Formula & Symmetry & System & Method & Remark & Specific surface energy [J m⁻²] \\
\hline
V$_{3}$Mo(010) & Immm, no. 71 & film 12.8 angstroms in thickness & MACE-MPA-0 (machine-learned potential) & - & 2.64 \\
HfAuCuIn(110) & F-43m, no. 216 & film 9.2 angstroms in thickness & PET-OMAD-S (machine-learned potential) & - & 1.22 \\
KSnH & Ama2 & (100) surface, 14.0 Å film & HSE06 & - & 0.47 \\
Ca$_{3}$RhGa$_{3}$Ge$_{2}$(10-10) & P-62m, no. 189 & film 17.8 angstroms in thickness & GGA-PBEsol & - & 1.01 \\
Mg$_{2}$YGa$_{4}$(001) & C2/c, no. 15 & film 14.4 angstroms in thickness & HSE06 & doubtful: it includes the strain energy of another functional's geometry & 0.92 \\
In$_{3}$PAs$_{2}$(100) & Imm2, no. 44 & film 4.3 angstroms in thickness & PET-MAD-S 1.6 (machine-learned potential) & - & 0.52 \\
LaPd$_{4}$Ge$_{2}$(001) & P4$_{2}$/mnm, no. 136 & film 5.9 angstroms in thickness & GGA-PBEsol & - & 1.52 \\
RbHgBiBr$_{6}$(11-20) & P312, no. 149 & film 11.0 angstroms in thickness & GGA-PBEsol & doubtful: the cells may differ in a second way, such as a distortion that only some of them made, so their differences needn't come from the stated change & 0.11 \\
Ba2Pt2Al & R-3m & (10-11) surface, 15.0 Å film & r²SCAN & doubtful: the cells may differ in a second way, such as a distortion that only some of them made, so their differences needn't come from the stated change & 0.79 \\
BaMgIn$_{3}$(100) & I-4m2, no. 119 & film 7.2 angstroms in thickness & GGA-PBEsol & - & 0.78 \\
CdSiN$_{2}$(010) & Pna2$_{1}$, no. 33 & film 13.3 angstroms in thickness & HSE06 & - & 1.83 \\
La$_{5}$YAg$_{4}$(110) & P4/mmm, no. 123 & film 7.9 angstroms in thickness & PET-MAD-S 1.6 (machine-learned potential) & - & 0.82 \\
C49 hafnium digermanide(100) & - & film 3.8 angstroms in thickness & HSE06 & doubtful: it includes the strain energy of another functional's geometry & 1.61 \\
Ru$_{2}$Ni$_{2}$Cu$_{3}$(11-20) & R3m, no. 160 & film 6.4 angstroms in thickness & r²SCAN & doubtful & 2.23 \\
HfZr$_{2}$N(010) & Immm, no. 71 & film 6.6 angstroms in thickness & r²SCAN+SOC & - & 1.82 \\
TiNiP & Pnma & (001) surface, 13.7 Å film & WC & doubtful: it includes the strain energy of another functional's geometry & 2.63 \\
KPrS$_{2}$(11-20) & R-3m, no. 166 & film 4.1 angstroms in thickness & HSE06 & doubtful: it includes the strain energy of another functional's geometry & 0.24 \\
Zr$_{2}$TiAu(110) & P4/mmm, no. 123 & film 4.4 angstroms in thickness & HSE06 & doubtful: it includes the strain energy of another functional's geometry & 1.59 \\
MnCo5Ga2 & I4/mmm & (100) surface, 6.0 Å film & GGA-PBEsol & - & 2.08 \\
Pd2AsTe & P21/c & (001) surface, 8.6 Å film & HSE06 & doubtful: it includes the strain energy of another functional's geometry & 0.67 \\
Pd$_{2}$CuSn$_{4}$(0001) & R-3m, no. 166 & film 9.0 angstroms in thickness & PET-OMAD-S (machine-learned potential) & - & 0.79 \\
Ca$_{2}$MgRh$_{2}$(100) & P4/mbm, no. 127 & film 13.9 angstroms in thickness & LDA & doubtful: it includes the strain energy of another functional's geometry & 1.25 \\
L10 VRh(101) & - & film 10.8 angstroms in thickness & WC & doubtful: it includes the strain energy of another functional's geometry & 2.45 \\
indium bismuthide(11-20) & P6$_{3}$mc, no. 186 & film 4.7 angstroms in thickness & WC & doubtful: it includes the strain energy of another functional's geometry & 0.29 \\